First-principles data

Formula; Space group; System; Method; Remark; Result
one F atom filling a single Mo vacancy 1.1 Å beneath the Si-terminated (112) facet of tetragonal-phase MoSi₂; -; F displaced from the lattice site after relaxation; rev-vdW-DF2; "this method missed its lab check on pure metals; metastable, as the impurity lies over 1 eV lower away from the site"; "substitution energy (F taken from gaseous HF minus ½ H2, Mo returned to solid Mo) 2.48 eV; segregation energy (from the like site 5.0 Å deep, negative if this site is favored) -1.65 eV"
antipolar orthorhombic ZrO₂ (Pbca) with 6.25 cat.% Al, 6.25 cat.% Ga and charge-compensating oxygen vacancies (3.12% of O sites); -; zero stress, one Zr₂₈Al₂Ga₂O₆₂ special quasirandom structure (SQS); DFT-PBEsol; "not checked against measurements; the polar phase is strongly distorted"; energy relative to the polar Pca21 phase 23.9 meV per formula unit
monoclinic HfO₂(001) film on an amorphous SiO₂ substrate; -; "Hf atom (bonded to 6 O at 1.94 to 2.20 Å; 2.1 Å from the defect's centre; 1.2 Å into the monoclinic HfO2 from the interface) at an O vacancy with added 2 H (charge +4; 1.6 Å into the monoclinic HfO2 from the interface) in a stack"; HSE06 ΔSCF; "atoms' shifts narrowly missed their lab check; one small model of the interface; the passivant doesn't stay bonded at the defect; the frozen core made Hf's shifts 21% too large in test molecules"; core-level Hf 4f binding-energy shift (relative to the mean line inside the monoclinic HfO2 without the defect) 2.44 eV
amorphous SiO2 with 4.1 OH per nm²; -; reaction O-H* + Hf(MeCp)2Me2 → O-Hf(MeCp)Me2* + MeCpH (Hf(MeCp)2Me2 = dimethylbis(methylcyclopentadienyl)hafnium), 1.45 nm² cell, gas at 10 Pa; transition-state theory on HSE06-D3(BJ)//r2SCAN+rVV10; "r2SCAN+rVV10 missed its lab check on sticking probabilities; one patch of a glass that a learned potential made; the saddle may be that of another motion; the slab has a lower form; with estimated vibrations"; "log10 of the net rate per site in s⁻¹, ignoring competing reactions (150 °C) -5.6; log10 of the net rate per site in s⁻¹, ignoring competing reactions (250 °C) -4.8; log10 of the net rate per site in s⁻¹, ignoring competing reactions (350 °C) -4.4; log10 of the net rate per site in s⁻¹, ignoring competing reactions (450 °C) -4.0"
cubic yttrium(III) oxide; Ia3̄, no. 206; oxygen divacancy, charge -1, spin 1/2, about C2 symmetry, nucleus: Y with 6 O at 2.24 to 2.38 Å, 3.95 Å from the atom with the most spin, mean of 2 alike; PBEsol on HSE06 geometries; "hardly checked against measurements for such a metal; the orbital term is left out, and may be large; the isotropic part lacks core polarization"; "isotropic ⁸⁹Y hyperfine coupling a -3.16 MHz; axial ⁸⁹Y hyperfine coupling b (A∥ = a + 2b) -1.10 MHz"
amorphous In-Zn oxide (In:Zn = 1:2); -; "In atom (neighbours O at 2.04, 2.08, 2.19, 2.19 and 2.24 Å; nearest metal Zn at 3.03 Å; 2.77 Å from the defect) at interstitial H (charge +1; as a hydroxyl; nearest metals Zn at 2.5 Å, In at 2.5 Å, In at 2.7 Å, In at 2.7 Å and In at 2.8 Å)"; LAK on r2SCAN geometries; "such values missed their lab check, which had only other elements; a learned potential made the glass"; "quadrupole coupling C_Q of ¹¹⁵In -274 MHz; field-gradient asymmetry η 0.73"
gas-phase dissociative ionization e⁻ + Rh(Me-amd)(cod) → Rh(Me-amd)⁺ + cod + 2 e⁻; -; Me-amd: N,N'-dimethylacetamidinato, cod: 1,5-cyclooctadiene; r2SCAN-D4//ωB97X-D3(BJ); not checked against measurements; thermochemical threshold energy at 0 K 10.19 eV
2H-MoSe2 (P63/mmc) with Nb on 12.5% of the Mo sites (2.0×10²¹ cm⁻³); -; bulk layered crystal, periodic array of neutral dopants, at the undoped r2SCAN+rVV10 lattice, no spin-orbit coupling; LAK on r2SCAN+rVV10 geometries; not checked against measurements; "Fermi level below the valence band edge (undoped host with as many holes in rigid bands) 0.464 eV; density of states at the Fermi level (undoped host with as many holes in rigid bands) 1.3e+22 per eV per cm³"